Calculated properties

formula; space group; system; theory; remark; result
gallium antimonide; -; complex of a Sb vacancy defect and an interstitial H atom, charge 0, atom: Ga with 1 H at 1.57 Å and 3 Sb at 2.64 to 2.66 Å, 1.6 Å from the defect; r2SCAN ΔSCF; "such values missed their lab check, which had only other elements; one k-point can split like atoms by about 0.3 eV"; "E_B(Ga 2p) − E_B(Ga 2p, perfect crystal) -0.29 eV; initial-state contribution to the Ga 2p core-level shift relative to the perfect crystal -0.35 eV; final-state relaxation contribution to the Ga 2p BE shift from the perfect-lattice value 0.06 eV"
sphalerite-type AlN with In and Lu occupying 8.33% and 8.33% of the cation sublattice, respectively; -; fully relaxed, single Al40In4Lu4N48 SQS; PBEsol; not checked against measurements; E − E_wz 46.4 meV per formula unit
SiH3 on Si-terminated TaSi2(10-12) with 7.9 preadsorbed CH3 per nm²; -; surface cell area 1.53 nm²; rev-vdW-DF2; "the surface itself rearranges; the layer has a lower arrangement that the search missed"; "smallest bond length between Si of the adsorbate and Ta of the surface 2.63 angstrom; minimum Si-Si bond length between adsorbate and surface 2.64 angstrom; smallest bond length between H of the adsorbate and Ta of the surface 1.91 angstrom; maximum Si-H bond length within the adsorbate 1.67 angstrom"
amorphous ternary oxide containing indium and gallium in a mole ratio of 2 to 1; -; O atom (bonded to 2 In and 2 Ga at 1.93 to 2.20 Å), quenched structure 5, no defects; r2SCAN; "such values missed their lab check; a learned potential made the glass"; "NQCC C_Q for ¹⁷O 1.34 MHz; η_Q 0.58"
monoclinic hafnium oxide; -; interstitial Rh atom, charge state 0, total spin 1/2, approximate point group C1; DD-PBE0 on HSE06 geometries; this charge is never the stable one; "sum of Hf atomic spin populations -0.03 electrons; sum of O atomic spin populations 0.24 electrons; sum of Rh atomic spin populations 0.79 electrons"
NH2/NH-terminated β-Si3N4(0001) with 6.0 NH2 nm⁻² and 6.0 NH nm⁻²; -; "C atom (in a molecule with no bond to the surface; bonded to H and 2 C; one of 5 alike) of intact adsorbed SiPh(OMe)3, surface coverage 0.67 nm⁻²"; HSE06 ΔSCF on r2SCAN+rVV10 geometries; "its lab check passed, but had no case like this; less sure, as electrons probably drifted into a level that the hole pulls down"; C 1s core-level binding energy (CLBE, from the surface's pre-adsorption vacuum level, aligned to one measured peak) 289.48 eV
ordered Hf0.5Zr0.5O2; Pc, no. 7; complex of a Ta dopant on a Hf site and interstitial O, defect with net charge -1 in the polar orthorhombic polymorph, (001) planes occupied alternately by hafnium and zirconium; r2SCAN; such values missed their lab check; "ΔE_B(O 1s) w.r.t. perfect bulk (initial-state approx., 1 atom, 1.0 Å from defect center) -0.54 eV; ΔE_B(O 1s) w.r.t. perfect bulk (initial-state approx., 1 atom, 1.9 Å from defect center) 0.17 eV; O 1s binding energy shift from the defect-free crystal in the initial-state approximation, for one atom 2.0 Å from the defect centre (lower value of 2 site types at this distance) -0.12 eV; initial-state ΔE_B(O 1s) w.r.t. perfect crystal (one atom at r = 2.0 Å from defect center, higher-valued of 2 site types at this r) 0.16 eV; ΔE_B(O 1s) w.r.t. perfect bulk (initial-state approx., 1 atom, 2.2 Å from defect center) 0.00 eV; ΔE_B(O 1s) w.r.t. perfect bulk (initial-state approx., 1 atom, 2.9 Å from defect center) 0.06 eV"
beta-Ga2O3; C2/m; W on Ga's site, charge 0, spin 3/2, on the Ga site with 6 O at a mean 2.00 Å, about Cs symmetry, nucleus: Ga with 6 O at 1.93 to 2.09 Å, 3.13 Å from the atom with the most spin, mean of 2 alike; PBEsol on HSE06 geometries; -; "e²qQ/h for ⁶⁹Ga 11.7 MHz; integrated spin magnetization in the atom's Voronoi volume 0.017 electrons"
ditungsten carbide; P-31m, no. 162; vanadium diffusion via vacancies, on the W sublattice, in a pair with one W vacancy; PBEsol on r2SCAN geometries; not checked against measurements; solute–vacancy binding energy (positive = attractive) -0.02 eV
Pca2₁ ZrO2 with 12.5% Ce on the cation sites; -; film orientation (111), biaxial strain +2%, one Zr28Ce4O64 SQS, switching path: uniform, via tetragonal; PBEsol; "not checked against measurements; probably an upper bound"; switching barrier E_b 13.9 meV per formula unit
gas-phase reaction CrO2Cl2 + H2O2 → CrO2(OOH)Cl + HCl; -; -; ωB97M-V//ωB97X-D3(BJ); -; "Eckart κ(T) for the highest transition state at T = 100 °C 1; Eckart κ(T) for the highest transition state at T = 200 °C 1; Eckart κ(T) for the highest transition state at T = 300 °C 1; Eckart κ(T) for the highest transition state at T = 400 °C 1"
GaAs; F-43m; Sb on As's site at the Ga core of the 30° Shockley partial, Burgers vector 1/6⟨112⟩, line along ⟨110⟩, glide plane (111), core structure: glide set, with its core atoms paired along the line, one defect per 16.0 Å of line; r2SCAN; this method missed its lab check in Si; "defect–dislocation binding energy at E_F = E_V + 0.18 eV, positive for attraction 0.25 eV; defect–dislocation binding energy at E_F = E_V + 0.88 eV, positive for attraction 0.25 eV"
CoCl2(10-14); -; reaction Co(OH)* + Cl* → Co vacancy + CoCl(OH)(g) at a top Co atom (originally bonded to 5 Cl), 1.49 nm² surface cell; rev-vdW-DF2//r2SCAN+rVV10; not checked against measurements; desorption energy of the etching product 2.42 eV
gas-phase reaction TiBr4 + CH3CH2OH → Ti(CH3CH2O)Br3 + HBr; -; -; transition-state theory with Eckart tunneling on PBE0-D3(BJ)//ωB97X-D3(BJ); the same calculation in ωB97M-V missed its lab check on rates; "log10 k at 100 °C (high-pressure limit, k in cm³ molecule⁻¹ s⁻¹) -15.8; log10 k at 200 °C (high-pressure limit, k in cm³ molecule⁻¹ s⁻¹) -15.5; log10 k at 300 °C (high-pressure limit, k in cm³ molecule⁻¹ s⁻¹) -15.3; log10 k at 400 °C (high-pressure limit, k in cm³ molecule⁻¹ s⁻¹) -15.1"
LiF(100); -; ligand transfer F* + ZrCl4 → Cl* + ZrFCl3, which hands Cl to a top Li atom (originally bonded to 5 F), 1.18 nm² surface cell; ωB97M-V//r2SCAN+rVV10; "r2SCAN+rVV10 missed its lab check on barriers; no saddle was found"; E(TS) − E(adsorbed state) 1.04 eV
tungsten; Pm-3n, no. 223; interstitial Br (Br_i) diffusion, exposed to HBr and H2 at 1 bar each, extrapolated from infinite dilution, ignoring compound formation; r2SCAN+rVV10 + harmonic transition-state theory on rescaled r2SCAN geometries and vibrations; "not checked against measurements; the small cell strains the saddle, raising its energy"; "log10 permeability in atoms/(m·s) at 100 °C -123.9; log10 permeability in atoms/(m·s) at 400 °C -61.2; log10 permeability in atoms/(m·s) at 800 °C -32.1"